{"compound": "NaCl2F8", "space_group": "C2/c", "method": "r2SCAN", "energy of formation [eV/atom]": -1.04}
{"compound": "tenorite (CuO)", "method": "HSE06", "energy of formation [eV/atom]": -0.71, "observed": "formation enthalpy -37.2 kcal/mol (298 K)"}
{"compound": "Cs6I2Br3", "space_group": "C2/m", "method": "r2SCAN+rVV10", "energy of formation [eV/atom]": -1.72}
{"compound": "zinc-blende InP", "space_group": "F-43m", "method": "MS2", "energy of formation [eV/atom]": -0.22, "observed": "formation enthalpy -22 kcal/mol"}
{"compound": "B11 TiAu", "space_group": "P4/nmm", "method": "r2SCANh", "energy of formation [eV/atom]": -0.46}
{"compound": "MnRhSbO6", "space_group": "C2/c", "method": "r2SCAN+U", "energy of formation [eV/atom]": -1.44}
{"compound": "Ra2EuBiO6", "space_group": "C2/m", "method": "r2SCAN", "energy of formation [eV/atom]": -2.42}
{"compound": "Sm3NS3", "space_group": "Pnma", "method": "r2SCAN", "energy of formation [eV/atom]": -2.25}